Calculations on Li migration by the vacancy mechanism in HfN [Fm-3m] (on Hf's site, paired with a vacancy of Hf) with r2SCAN yield a net atomic charge of Li from Bader analysis, lowest-energy state of 0.89 e, a magnetic moment of Li in the lowest-energy state of 0.0 μB, a relaxation volume in the lowest-energy state of -5.8 Å^3 and a d_min(Li-N) in the lowest-energy configuration of 2.27 angstrom.
With rev-vdW-DF2, we obtain for Li adatom on free-standing O-doped 1H-TaS2 monolayer (one upper-face S replaced by O) (adsorption site on approach from below) a net atomic charge of Li from Bader analysis of 0.90 e, a Hirshfeld atomic spin moment, Li of 0.00 μB, a net magnetic moment (spin) of 0 μB, a nearest-neighbour Li–S distance of 2.40 angstrom and a nearest-neighbour Li–Ta distance of 3.09 angstrom.
With r2SCAN, we obtain for Li on Ru's site in Ru [P63/mmc] a q_Bader(Li) of 0.83 e, a Li magnetic moment of 0.0 μB, an Ω_rel of -1.3 Å^3 and a shortest Li-Ru interatomic distance of 2.65 angstrom.
Calculations on a V_O-Li_Zn pair in ZnO (zinc monoxide) (charge -1, atom: Li with 3 O at 1.90 to 1.91 Å, part of the defect) with r2SCAN (remark: the vacancy's electrons may be shared out unevenly) yield a QTAIM atomic charge of Li in the ground state of 0.85 e.